Calculated properties

GGA-PBEsol run on stannite-type Cu2CdGeTe4, point defect Mn_Cd, 1 in every 5 substituted finished: substitutional energy = 0.93 eV
GGA-PBEsol run on rhombohedral SnSi5C6 (R3, #146), point defect N_C (site 2 of 4), 1 in every 24 substituted finished: substitutional energy = 0.31 eV
DFT-LDA run on trigonal IrGe4 (P3121, #152), point defect Sn_Ir, 1 in every 6 substituted (remark: doubtful: it includes the strain energy of another functional's geometry) finished: substitutional energy = 2.96 eV
r2SCAN meta-GGA run on monoclinic In2Ga3P2Sb3 (Cm, #8), point defect Cd_In (next to 2 P and 2 Sb), 1 in every 6 substituted (remark: doubtful) finished: substitutional energy = 0.39 eV
SG4 run on NbMoSn4 (I4/mcm), Sb substituting for Sn, 1 in 16 (remark: doubtful: it includes the strain energy of another functional's geometry) finished: substitutional energy = -0.09 eV
SevenNet-l3i5+D3(BJ) (machine-learned potential) run on hexagonal WSi2 (P6222), Te substituting for W, 1 in 9 finished: substitutional energy = 5.77 eV
DFT-LDA run on monoclinic ZrSnS2Se2 (C2/m, #12), point defect Pt_Sn, 1 in every 6 substituted (remark: doubtful: it includes the strain energy of another functional's geometry) finished: substitutional energy = 0.15 eV
r2SCAN meta-GGA run on monoclinic Ba6SSe5 (C2/m, #12), point defect Sb_Se (site 2 of 3), 1 in every 20 substituted finished: substitutional energy = 3.44 eV
OFR2 run on trigonal HfZr2SSe5 (P3m1, #156), point defect As_Se (site 3 of 5), 1 in every 20 substituted (remark: doubtful: it includes the strain energy of another functional's geometry) finished: substitutional energy = 2.11 eV
r2SCAN meta-GGA run on orthorhombic AgCu2PS4 (Pmn21, #31), point defect Mn_P, 1 in every 4 substituted finished: substitutional energy = -0.49 eV
r2SCAN+rVV10 run on orthorhombic ScNiZn4 (Pmma, #51), point defect Mn_Sc, 1 in every 4 substituted finished: substitutional energy = 1.69 eV
r2SCAN meta-GGA run on trigonal MgCd5S6 (P3m1, #156), point defect Te_S (site 2 of 6), 1 in every 18 substituted finished: substitutional energy = 0.81 eV
r2SCAN meta-GGA run on Sc2IrNi3 (R-3m), La substituting for Sc, 1 in 8 (remark: doubtful: it includes the strain energy of another functional's geometry) finished: substitutional energy = 0.86 eV
DFT-LDA run on C15b MgCu4Sn, point defect Pb_Sn, 1 in every 4 substituted (remark: doubtful: it includes the strain energy of another functional's geometry) finished: substitutional energy = 0.63 eV
GGA-PBEsol run on tetragonal RhPdIn2 (P4/mmm, #123), point defect Sn_In, 1 in every 16 substituted finished: substitutional energy = 0.20 eV
r2SCAN+SOC run on orthorhombic In2GaAs2Sb (Pmm2, #25), point defect Sn_Ga (next to 4 As), 1 in every 4 substituted (remark: doubtful: it includes the strain energy of another functional's geometry) finished: substitutional energy = 0.97 eV